DFT results

At the MACE-MPA-0 (machine-learned potential) level, Ir substituting for Co in CsCl-type CoSi [Pm-3m] (1 in 16) shows a ΔE_sub of 0.62 eV. According to r²SCAN+D3(BJ), carbon at the nitrogen position (CN) (site 2 of 6) in gallium scandium aluminum nitride Ga4ScAlN6 [Cm] (substitution level 1/18) has a ΔE_sub of 4.41 eV. According to MACE-MPA-0 (machine-learned potential), cadmium at the gallium position (CdGa) in Zr-Nb-Ga compound Zr3Nb2Ga3 [P6_3/mcm] (substitution level 1/12) has a ΔE_sub of 1.87 eV. At the PET-MAD-S 1.6 (machine-learned potential) level, nitrogen at the carbon position (NC) in Zr2CSn MAX phase (substitution level 1/8) shows a ΔE_sub of -1.59 eV.